Calculated properties

With HSE06 (relaxed in HSE06), we obtain for a single Cl-for-O substitution in amorphous-phase InGaZnO4 (O site originally coordinated by Ga (1.86 Å), Zn (1.97 Å) and In (2.21 Å)) (remark: a learned potential made the glass; not checked against measurements; one site in one model; includes a lasting rearrangement of the glass) a transition level ε(1+/1-) measured down from the CBM of -0.64 eV.